Computed values

crystal & system & theory & remark & transition-state Bader charge of the reacting B atom [e] & transition-state Bader charge of the reacting Hf atom [e] \\
\hline
NH$_{2}$/NH-terminated amorphous Si$_{3}$N$_{4}$ (4.3 NH$_{2}$/nm², 4.3 NH/nm²) & reaction N-[C6H12BO2]* + Hf(NMe2)4 → N-Hf(NMe2)3* + [C6H12BO2]NMe2 (Hf(NMe2)4 = tetrakis(dimethylamido)hafnium) at a full inhibitor layer of pinacolborane (bound by HBpin + H* → BC6H12O2* + H2; 1.7 per nm²), 1.16 nm² supercell & r2SCAN+rVV10 & one patch of a glass that a learned potential made; the slab has a lower form & 2.30 & 2.49 \\